Calculated properties

HSE06-D3(BJ)//r2SCAN+rVV10 predicts that the reaction O-H* + Si(nPr)(OMe)3 → O-Si(OMe)3* + C3H8 (first ligand exchange) on amorphous SiO2 with 4.1 OH/nm² (1.45 nm² supercell) (remark: not checked against measurements; one patch of a glass that a learned potential made) has an E_ads of the unreacted molecule (negative = bound) of -1.53 eV, an E_rxn (separated products vs. separated reactants) of -2.12 eV, an energy change from the separated reactants to the separated products, at the energetically preferred site found of -2.19 eV, an energy of the adsorbed products relative to the separated reactants, before desorption of -2.53 eV and a desorption energy E_des (gaseous product) of 0.41 eV. HSE06 on r2SCAN+rVV10 geometries predicts that Zn/O co-substituted wurtzite Al0.75Sc0.25N (8.33% of cation sites Zn, 8.33% of anion sites O) (zero stress, one Al32Sc12Zn4N44O4 special quasirandom structure (SQS)) (remark: this method missed its lab check) has a calculated band-gap energy (counting any defect levels) of 4.42 eV. GGA-PBEsol gives wurtzite AlN with 2.08% of the anions replaced by P (Al48PN47 periodic cell, no epitaxial constraint, relaxed lattice) a stiffened longitudinal acoustic velocity along c of 10.74 km s⁻¹. r2SCAN on r2SCAN+rVV10 geometries predicts that a Hf atom (in H6HfN3; bonded to 3 N, and to 2 N of the surface) of the adsorbed product of the step N-Hf(NH2)2(NEtMe)* + NH3 → N-Hf(NH2)3* + HNEtMe (earlier: Hf(NEtMe)4 binds at N-H and loses NEtMe as HNEtMe, then NH3 replaces the grafted group's NEtMe with NH2, releasing HNEtMe (twice)) on β-Si3N4(0001) with 6.0 NH2 and 6.0 NH per nm² (coverage 0.67 per nm²) (remark: the product may have lower forms) has a Bader charge on Hf in the ground state of 2.46 e, a Bader charge of Hf with the core hole (hole charge included) of 2.50 e and an adsorbate's uptake of Bader electrons in response to core ionisation (overstates the charge transfer) of 0.40. HISS + one-dimensional multiphonon theory with HSE06 coupling gives a Sn(Hf) center in baddeleyite-type HfO2 (total magnetic moment 1 μB for q = +1 and 0 μB for q = 0) (remark: the host also self-traps holes; near or past the s-wave limit, so it only shows fast capture; such values missed their lab check badly, and real capture can be far faster) a direct nonradiative multiphonon hole capture cross section at T = 300 K, initial charge state 0 of 8e-15 cm². RPBE on r2SCAN geometries gives He_i at the I2 fault lying in the (0001) plane in Hf [P63/mmc] (remark: not checked against measurements) a defect–fault interaction energy at the energetically preferred fault site, negative if attractive of -0.324 eV. transition-state theory on rev-vdW-DF2//r2SCAN+rVV10 gives the reaction Ti(NMe2)4 → TiC8H24N4(H)* (in which the surface's O-H bond parts, with what it took from the surface in brackets; Ti(NMe2)4 = tetrakis(dimethylamido)titanium) on amorphous Al2O3 with 7.2 OH per nm² (1.11 nm² cell, gas at 10 Pa) (remark: this method missed its lab check on sticking probabilities; no saddle was found; one patch of a glass that a learned potential made; the product can fall back, so it assumes a further step that takes 1 s; the slab has a lower form) a log10(net TOF / s⁻¹) at 150 °C, without competing reactions of 2.0, a log10(net TOF / s⁻¹) at 250 °C, without competing reactions of -1.9, a log10(net TOF / s⁻¹) at 350 °C, without competing reactions of -4.6 and a log10(net TOF / s⁻¹) at 450 °C, without competing reactions of -6.4. RPBE//rev-vdW-DF2 predicts that the reaction Ru(Me-amd)2(CO)2* → Ru(CH3NC(CH3)NCH2)(Me-amd)(CO)2* + H* on Ru(0001) precovered with 5.0 O per nm² (1.59 nm² cell, Me-amd: N,N'-dimethylacetamidinate) has an apparent activation barrier, referenced to the gas-phase reactant of 1.34 eV and an E_TS(covered) − E_TS(clean), both relative to the gas phase of 0.86 eV. RPBE//r2SCAN+rVV10 gives the removal of one surface atom as GeF(g) on initially clean Ge(100)-p(2×2) with buckled dimers after adsorption of 4.7 F atoms per nm² (1.28 nm² supercell) (remark: not checked against measurements; an upper bound) an energy cost of removal at the easiest site found, with any ligands abstracted from the surface of 3.21 eV. r2SCAN+rVV10 gives a free-standing (10-10) film of 6 cation layers cut from wurtzite (P63mc) GaN (2×1 cell, with 1 H2O taken up on each face per 33 Å² cell) (remark: not checked against measurements) a mean QTAIM charge of the cations in cation plane 1 from the surface (top and bottom averaged) of 1.65 e, a mean QTAIM charge of the cations in cation plane 2 from the surface (top and bottom averaged) of 1.62 e and a mean QTAIM charge of the cations in cation plane 3 from the surface (top and bottom averaged) of 1.62 e. ωB97M-V//ωB97X-D3(BJ) predicts that the gas-phase ion-pair formation e⁻ + CrO2H2 → CrO2H⁺ (rearranged) + H⁻ + e⁻ (remark: not checked against measurements; unsure, as CCSD(T) disagrees; the double hybrid and the other functionals disagree) has a thermochemical threshold at 0 K of 8.39 eV. HISS predicts that amorphous indium gallium oxide (2:1 In:Ga) with one O replaced by N (oxygen position formerly bound to one gallium (1.83 Å) and two indium atoms (2.03, 2.11 Å)) (remark: a learned potential made the glass; not checked against measurements, and a related check on crystals missed; a single hole may be bound too weakly; one site in one model) has a correlation energy U of 0.27 eV. PBEsol ΔSCF on r2SCAN+rVV10 geometries predicts that an I atom (bonded to 3 Ir of the surface; accepting an H bond from O) of reacted HI (split into I (on Ir) and H (on O)) on (111) surface of iridium with 25% of its fcc hollows occupied by oxygen in a 2×2 superstructure (θ = 0.98 nm⁻²) (remark: not checked against measurements; other products may be lower) has an I 3d5/2 BE shift (after adding the work function of the surface without adsorbates, reference: I attached to H in HI vapor) of -2.03 eV. rev-vdW-DF2 gives atomic oxygen adsorbed as a layer on Si-terminated NbSi2(10-12) (supercell area of 1.53 nm²) (remark: the surface itself rearranges) a work function for an areal density of 2.0 adsorbates per nm² of 4.84 eV, a mean Bader partial charge summed over each adsorbate, at 2.0 adsorbates per square nanometer of -1.41 e, a work function for an areal density of 5.9 adsorbates per nm² of 5.01 eV, a mean Bader partial charge summed over each adsorbate, at 5.9 adsorbates per square nanometer of -1.55 e, a work function for an areal density of 7.8 adsorbates per nm² of 5.22 eV and a mean Bader partial charge summed over each adsorbate, at 7.8 adsorbates per square nanometer of -1.53 e. GGA-PBEsol predicts that B diffusing interstitially in θ-TaN (path: the lowest for long-range travel within one plane) (remark: a rival form or path lies close; not checked against measurements) has an E_m(ΔV/V_0 = -1.5%, hydrostatic strain) of 0.276 eV, an E_m(ΔV/V_0 = +1.5%, hydrostatic strain) of 0.440 eV, an E_m at -2% biaxial (001) in-plane strain of 0.142 eV, an E_m at +2% biaxial (001) in-plane strain of 0.614 eV, a minimum hopping barrier among orientations at ε = -1% under uniaxial stress σ ∥ [100] of 0.255 eV and a minimum hopping barrier among orientations at ε = +1% under uniaxial stress σ ∥ [100] of 0.389 eV. r2SCAN+rVV10 predicts that the etch step (*Ge)2(*GeF)SiF + F2(g) → (*Ge)2SiF2 + *GeF2 (F2 breaking the Si-Ge dimer bond; Ge in place of three of the site's Si neighbours) on Si(100)(2×1)-F, one F atop each dimer atom (1.18 nm² supercell) (remark: not checked against measurements) has a ΔE from the separated reactants to the product of -7.68 eV. r2SCAN-D4//ωB97X-D3(BJ) gives gaseous ZnCl(OSiH3) (name: chloro(siloxo)zinc) (remark: not checked against measurements) a vertical ionisation energy (VIE) of 10.20 eV, an ionization energy (adiabatic) of 10.05 eV, a vertical electron affinity (VEA) of 0.35 eV, an adiabatic electron affinity (EA_a) of 1.15 eV and a first VDE of the corresponding monoanion of 2.65 eV. rev-vdW-DF2 gives F diffusion into the Si-terminated C54-TiSi2(111) surface (axes a < b < c, the most weakly bound atom of an adsorbed layer of 4.4 F atoms/nm² (3 per cell), with the others left on the surface, from its most stable site on the surface to that up to 2.15 Å deep) (remark: not checked against measurements; the clean surface is partly reconstructed; metastable, as a structure with another adatom moved lies lower; a lower route may have been missed; the saddle leads to a state with another adatom moved) a zero-point-exclusive overall barrier height of 2.73 eV, a ΔE_ZPE (transition state minus initial state) of 0 eV and a rate prefactor ν at 300 °C of 6.9e+11 s⁻¹. harmonic transition-state theory on r2SCAN+rVV10//rev-vdW-DF2 predicts that CH2OH(ads) → HCHO(ads) + H(ads) on hexagonal MoSi2(10-11) (Si termination) (remark: the same calculation in rev-vdW-DF2 missed its lab check on barriers) has a lg(k_rev/s⁻¹) at 300 °C, site-normalised, unit coverages of -1.2. HSE06 on r2SCAN geometries predicts that a Zn atom (bonded to 3 O; 3.50 Å from the defect) at an O vacancy (charge 0; the missing O was bonded to 1 In and 2 Ga; nearest metals Ga at 1.5 Å, In at 1.9 Å, Ga at 2.7 Å, Zn at 3.2 Å and Zn at 3.3 Å) in amorphous InGaZnO4 of low density (4.75 g/cm³) (remark: such values missed their lab check; a learned potential made the glass) has a ⁶⁷Zn quadrupole coupling constant (C_Q) of 53.9 MHz. ωB97X-D3(BJ) predicts that the reactant complex of the gas-phase silylation ScCl3 + SiHCl3 → Sc(SiCl3)Cl2 + HCl (singlet) has a ΔS(298 K, 1 bar) relative to separated reactants of -150.7 J/(mol K), a Sc–Cl distance for the extra bond between the two reactants of 2.60 Å, a Mayer bond order for the additional inter-reactant Sc-Cl bond of 0.38 and a Hirshfeld partial charge summed over the first reactant's atoms of -0.30 e. HSE06 on r2SCAN+rVV10 geometries gives wurtzite Al0.75Sc0.25N with Ca on 6.25% of the cation sites and compensating vacancies on 2.08% of the N sites (stress-free, one quasi-random Al33Sc12Ca3N47 cell, uniform polarization reversal through the layered hexagonal structure) a calculated band-gap energy (at the transition state) of 2.32 eV. PBE0-D3(BJ) predicts that gaseous GaEt3(py) (py: pyridine) has a molecular dipole of 5.83 D, an energy of the highest occupied molecular orbital of -6.07 eV, a calculated HOMO–LUMO gap of 4.24 eV, a zero-point energy (ZPE) of 748.1 kJ mol⁻¹, a S°_298 of 560 J/(mol K) and a calculated harmonic wavenumber of the strongest IR absorption band of 3017 cm⁻¹. r2SCAN+rVV10//rev-vdW-DF2 predicts that the reaction CH3CHNHCH3* → CH3CNHCH3* + H* on Ni/Si-terminated NiSi(111) (remark: the same calculation in rev-vdW-DF2 missed its lab check; the barrier may be too low, as DFT didn't follow the whole path) has an E_a from the adsorbed reactant of 1.25 eV.